Computed values

HSE06-D3(BJ)//r2SCAN+rVV10 gives the etch step (*Si)3SiF + HCl(g) → (*Si)2SiClF + *SiH (HCl breaking the Si-Si back bond) on Si(111), with one F on each top Si atom (1.15 nm² cell) (remark: not checked against measurements) a binding energy of the reactant to the surface (negative if bound) of -0.11 eV and a product energy relative to the separated reactants of -0.05 eV.
LDA gives perovskite SrTiO3 with 1 Zn substituting for Ti and 1 O vacancy per 4 formula units (lowest arrangement found, stress-free, space group Cm, pseudocubic axes a ≤ b ≤ c, single domain at 0 K and fixed strain) (remark: the same calculation in r2SCAN+rVV10 missed its lab check; the cell is polar, so this may be a frozen ferroelectric's response; omits the quantum motion that keeps real SrTiO3 non-polar) a Tr(ε_static)/3 of 72.3, a static dielectric constant ε0 in the a direction of 46.5, a static dielectric constant along b of 83.8 and a static dielectric tensor component εcc of 86.7.
ωB97X-D3(BJ) gives gaseous Ru(CO)4⁺ (doublet, cation of: tetracarbonylruthenium) a central atom–ligand distance d(Ru–C) of 2.000 Å, a smallest ∠(C–Ru–C) of 90 deg and a maximum C-Ru-C angle of 180 deg.
HSE06 predicts that Sn_In with added H near the a-HfO2/a-In2O3 interface (3.0 Å into the amorphous In2O3 from interface 1) (remark: one site in one model; not checked against measurements) has a H binding energy relative to interstitial H 4.9 Å into a-In2O3, positive if bound, EF at the CBM of a-In2O3 of -0.21 eV.
scalar-relativistic r2SCAN gives an isolated pair of neutral V and Pd atoms (lowest electronic state found, head-on collision, by centre-of-mass energy) (remark: not checked against measurements) an apsis of the collision at 1000 eV of 0.598 Å and an apsis of the collision at 3000 eV of 0.4141 Å.
r2SCAN+rVV10 predicts that Zr-doped tetragonal HfO2 (P42/nmc, 75% cation substitution) with dopants sequentially filling adjacent cation planes perpendicular to the a axis of the polar phase (stress-free, Zr24Hf8O64 cell) has a mass density ρ of 7.207 g/cm3 and an effective polar phonon frequency ω_eff of 189 cm⁻¹.
RPBE gives the Σ51 (551)[1-10] symmetric tilt grain boundary in CsCl-type RuAl (remark: not checked against measurements; the work of separation may be too high; may not be converged; may depend on the cell's size) a separation energy of 3.04 J m-2.
r2SCAN + a Boltzmann size-effect model predicts that PdBi in P63/mmc ((11-20) top surface, current in that plane and perpendicular to [0001], single crystal with fully diffuse surfaces) (remark: not checked against measurements; its bulk resistivity comes from a calculation that missed its lab check) has a 295 K resistivity of a square nanowire, 5 nm × 5 nm cross-section of 31.8 μΩ·cm, a 295 K resistivity of a square nanowire, 10 nm × 10 nm cross-section of 21.1 μΩ·cm and a 295 K resistivity of a square nanowire, 20 nm × 20 nm cross-section of 15.6 μΩ·cm.
r2SCAN-D4//ωB97X-D3(BJ) gives the gas-phase monomerization of [InH3]2 (remark: not checked against measurements) a bond cleavage energy at 0 K of 1.03 eV.
HSE06 (partly with r2SCAN force constants) + T-matrix and Boltzmann transport gives a Si-for-Zn substitution in ZnInGaO4 in R3m (ordered model, charge +2, no free-carrier scattering, 1e20 defects/cm³, averaged over directions) (remark: the same calculation in r2SCAN missed its lab check on dopants that give free carriers; the defect's scattering is probably a little low; the real, disordered material conducts heat much less well; probably a little high, from the phonon mesh) a loss of lattice thermal conductivity (LTC) at 300 K of 31 % and a defect-induced thermal resistivity at 300 K of 18 m K/kW.
r2SCAN+rVV10 predicts that a sliding α-In2Se3 vdW bilayer (inner cation planes fourfold coordinated, initial stacking AcBbA BcCaB, final stacking AcBbA CaAbC) (sites lettered from the bottom, anions in capitals) (remark: not checked against measurements; a layer's own planes slip at some shifts, so it may keep its form only by symmetry) has a shear domain-wall energy per unit length in the FK model of 0.670 eV/nm, a Frenkel-Kontorova tensile soliton energy of 1.221 eV/nm and a Frenkel–Kontorova width of a tensile-type domain wall of 6.72 nm.
rev-vdW-DF2 predicts that CH adsorbed on the Si-terminated NbSi2(10-12) surface has a minimum bond length from adsorbed-species carbon to surface silicon of 1.83 Å, a minimum bond length from adsorbed-species carbon to surface niobium of 2.31 Å and a d_C–H of the adsorbed species of 1.10 Å.
LC-ωPBE-D3(BJ)/SMD//B3LYP-D4 predicts that the aqueous cleavage of the Hf-O bond of Hf(OH)3-OZr(OH)3 (a cluster model of doped or mixed HfO2) by H3PO4 (3 further explicit waters, etchant at 1 mol/L, a path on which the metal first binds the new group) (remark: this method missed its lab check; rough, as its top isn't a saddle; B3LYP-D4 and ωB97M-V disagree, so the saddle may be misplaced; the metal has fewer neighbors than in many solids, so may react far more easily than its film; the metal may hold too few waters; ωB97M-V's barriers on metals are below measured ones; forms with a further bridge, which can be much lower, were left out) has an overall free-energy barrier ΔG‡ (25 °C, largest climb from the reactants or any earlier minimum, even an off-pathway one) of 85.4 kJ mol⁻¹ and a common logarithm of the transition-state theory (TST) rate per bond per second in 1 molar etchant at 25 °C of -2.2.
r2SCAN with HSE06 band edges gives a Ru-for-In substitution in wurtzite InN in P63mc (remark: an unsure finite-size correction; less sure for a partly filled d or f shell; this method missed its lab check) a (3+/2+) CTL above the VBM of 0.52 eV and a (3+/2+) CTL below the CBM of 0.16 eV.
r2SCAN gives an O atom (bonded to 3 In and 1 Zn; 2.65 Å from the defect) at an O vacancy (charge 0; the missing O was bonded to 2 In and 2 Zn; nearest metals Zn at 1.7 Å, Zn at 1.8 Å, In at 2.4 Å, In at 2.7 Å and Zn at 2.7 Å) in a-In–Ga–Zn–O with cation ratio In:Ga:Zn = 5:1:3 (remark: such values missed their lab check; a learned potential made the glass; the sign means little, as η is near 1) a ¹⁷O quadrupole coupling constant (C_Q) of 1.61 MHz and an electric field gradient asymmetry parameter of 0.95.
DD-PBE0 on HSE06 geometries gives a pair made of a Ti-for-Si substitution and a Si monovacancy in 4H-SiC in P63mc (4H polytype, charge -2, spin 1, on the hexagonal site of Si and the quasi-cubic site of Si, about Cs symmetry, nucleus: Si with 4 C at 1.84 to 1.90 Å, 3.7 Å from the atom with the most spin, mean of 2 alike) a spin density integrated over the atom's Voronoi cell of 0.009 electrons.
B3LYP-D4/C-PCM predicts that the second intermediate in the aqueous cleavage of the Si-Ge bond of Si(GeH3)2F-GeH3 (a cluster model of SiGe) by water (3 further explicit waters, in pure water, associative path; at this point: with the bond broken and a new group on the center) has a length of the Si–Ge bond to the leaving group of 4.271 Å, a d(Si–O) of the new bond of 1.650 Å and an angle between the newly formed bond and the leaving-group bond of 41 deg.
r2SCAN-D4//ωB97X-D3(BJ) predicts that the gas-phase ion-pair formation e⁻ + TaO(OMe)2 → Ta(OMe)2⁺ + O⁻ + e⁻ (remark: not checked against measurements; a ground state's spin is unsure) has a thermodynamic threshold energy at 0 K of 12.89 eV.
RPBE//rev-vdW-DF2 gives the elementary step AlF2* + * → AlF* + F* on Rh(111) a forward barrier Ea,fwd, referenced to the adsorbed reactant of 1.26 eV.
rev-vdW-DF2 predicts that Rh(CH3)(CO)2/RhAl(110) with mixed Al/Rh termination has a minimum bond length from adsorbed-species rhodium to surface aluminum of 2.41 Å, a nearest-neighbor distance from adsorbate Rh to surface Rh of 2.80 Å, a minimum bond length from adsorbed-species carbon to surface rhodium of 2.12 Å, a longest rhodium-carbon bond length in the adsorbate of 2.14 Å, a longest carbon-hydrogen bond length in the adsorbate of 1.10 Å and a d_C–O of the adsorbed species of 1.17 Å.
one-shot HSE06 on r2SCAN+rVV10 orbitals and geometries predicts that a free-standing (100) film of 6 cation layers cut from body-centred tetragonal (P42/mnm) GaN (indexed on a 5.5 × 5.5 × 3.2 Å cell, 2×1 cell, with 2 H2O taken up on each face per 35 Å² cell) (remark: not checked against measurements) has an E − E(bulk P63mc wurtzite + free H2O) at 0 K of 23.1 meV per cation and an energy of the crystal that it was cut from relative to the bulk wurtzite (P63mc) phase of 104.0 meV per cation.
r2SCAN+rVV10 predicts that rock salt AlN with Ca on 4.17% of the cation sites and Zr on 4.17% of the cation sites (stress-free, one quasi-random Al44Ca2Zr2N48 cell) (remark: this method missed its lab check) has a ΔE vs. wurtzite (B4) of 299.5 meV per formula unit.
RPBE//rev-vdW-DF2 gives the elementary step CHCCH* + O* → CHCC* + OH* on Mo(321) (remark: not checked against measurements) a ΔE_rxn (species adsorbed separately) of 0.12 eV.
HSE06-D3(BJ)//r2SCAN+rVV10 predicts that the reaction [C6H6N]* + Mo(C6H6)2 → [C6H6N]Mo(C6H6)* + C6H6 at a full inhibitor layer of aniline (bound by aniline + OH* → C6H6N* + H2O; 4.5 per nm²) on amorphous Al2O3 with 7.2 OH per nm² (1.11 nm² cell) (remark: not checked against measurements; a higher saddle may lie on the way; a structure isn't fully relaxed; from a constrained structure, not a true saddle; one patch of a glass that a learned potential made; the slab has a lower form) has an energy of the transition state with respect to the separated reactants of 5.02 eV.